Simulation summary

RPBE at r2SCAN's lattice predicts that a nitrogen self-interstitial in wurtzite GaN (P6_3mc) (q = -1, point group Cs) has a nitrogen–nitrogen bond distance in the defect centre of 1.446 Å.
PBEsol at r2SCAN's lattice predicts that a defect pair of nitrogen replacing oxygen and nitrogen replacing oxygen in monoclinic HfO2 (P2_1/c) (charge state +2, 3-fold coordinated O site, C1 symmetry) (remark: the ground state's spin is unsure) has a nitrogen–nitrogen bond distance in the defect centre of 1.269 Å.
r2SCAN+rVV10 gives a surface N atom (bonded to N of the adsorbate; 0.9 Å above the adsorbate-free surface's top heavy atom) beside reacted NF3 (split into N2 (with N from the slab, with no bond to the surface), 2 × F (on Si) and HF (with H from the slab, with no bond to the surface)) on amorphous Si3N4 with 4.3 NH2 and 4.3 NH per nm² (coverage 0.86 per nm²) (remark: one small patch, and a learned potential made the glass; the surface is metastable, as it has a lower form; other products may be lower) a N–N bond length to the adsorbate of 1.09 Å.
r2SCAN+rVV10 predicts that an N atom (bonded to N, and to Ru of the surface) of intact adsorbed N2O on Ru(0001)-p(2×2)-O (θ = 1/4, hcp sites) (adsorbed at a surface density of 0.99 × 10¹⁴ per cm²) (remark: at best metastable, as a reacted form is lower) has a bond distance R(N–N) of 1.13 Å, a N(adsorbate)-Ru(surface) bond distance of 2.04 Å and a height above the topmost non-hydrogen atom of the adsorbate-free surface of 0.9 Å.
r2SCAN+rVV10 gives an N atom (in N2; bonded to N) of reacted N2O (split into N2 (on Ti) and O (on Ti)) on bare TiN (100) substrate (adsorbed at a surface density of 0.86 × 10¹⁴ per cm²) (remark: other products may be lower) a bond distance R(N–N) of 1.10 Å and a height above the topmost non-hydrogen atom of the adsorbate-free surface of 3.2 Å.
r2SCAN+rVV10 predicts that an N atom (bonded to N and C, and to Al of the surface) of intact adsorbed benzotriazole on amorphous Al2O3 bearing 7.2 OH groups per square nanometer (adsorbed at a surface density of 0.90 × 10¹⁴ per cm²) (remark: one small patch, and a learned potential made the glass; the surface is metastable, as it has a lower form) has a bond distance R(N–N) of 1.31 Å, a bonded N–C distance of 1.37 Å, a N(adsorbate)-Al(surface) bond distance of 2.11 Å and a height above the topmost non-hydrogen atom of the adsorbate-free surface of 0.0 Å.